First-principles data

* CdAlSbS (No. 160): PET-OMat-S (machine-learned potential) lowest optical phonon at the zone centre (negative if imaginary) 44.36 cm⁻¹
* avogadrite (potassium borofluoride), (100)-oriented surface, slab thickness = 4.3 Å: hybrid DFT (HSE06) ionization energy 10.5 eV
* CaIrP (No. 198), cobalt replacing iridium, sublattice concentration 1/8: DFT (r2SCAN) lattice constant a 6.153 Å, mean distance from the doped site to its 3 nearest neighbours 2.116 Å, change in volume per atom -1.451 %
* Sc$_4$PtNi$_2$Au(11$\bar{2}$0) (No. 166), slab thickness = 9.1 Å: DFT (r2SCAN) mean distance to the nearest neighbour 2.644 Å, distance between the film's outermost nuclei 7.008 Å, shortest distance between two atoms 2.523 Å
* ScIn$_2$CrO$_6$ (No. 146), tin replacing indium (site 2 of 2), sublattice concentration 1/8: HLE16 net spin moment of the cell 13 μB, largest spin moment on one atom 3.306 μB
* MgGeAs2 (I-42d), Ta substituting for Ge, 1 in 8: DFT (r2SCAN) lattice constant a 5.955 Å, lattice constant c 11.23 Å, mean distance from the doped site to its 4 nearest neighbours 2.481 Å, change in volume per atom 0.903 %
* NbTi$_5$Si$_6$ (No. 71), neutral titanium monovacancy (site 2 of 3), 24-atom supercell, elemental reference states: DFT (PBEsol) formation energy 2.0 eV
* AlSnS$_2$(11$\bar{2}$0) (No. 166), slab thickness = 6.9 Å: hybrid DFT (HSE06) density of states within about 0.2 eV of the Fermi level 0.171 states/eV per atom
* Pb4Cd2Sn2AsTe7 (P1), close pair: MACE-MPA-0 (machine-learned potential) (remark: doubtful: the cells may differ in a second way, such as a distortion that only some of them made, so their differences needn't come from the stated change) interaction energy of the pair (negative for attraction) 0.153 eV
* MgHfZn (No. 129): DFT (r2SCAN) density of states within about 0.2 eV of the Fermi level 0.467 states/eV per atom
* Tl4InI5, (010) film, about 10 Å thick: N12 electron affinity 2.7 eV
* HfRhAs (No. 62): optB88-vdW density of states within about 0.4 eV of the Fermi level 0.260 states/eV per atom